DFT results

formula; case; method; W-O Wiberg bond order (bond to the leaving group); intrinsic atomic orbital charge on the central W [e]; intrinsic atomic orbital charge on the leaving O [e]
saddle point for cleavage of the W-O bond of the WO2(OH)-OWO2OH model cluster of WO3 by H2O, in aqueous solution; "no further explicit waters, etchant at 1 mol/L, hydrolysis; at this point: W-O breaks"; ωB97M-V/SMD//B3LYP-D4; 0.08; 2.13; -0.74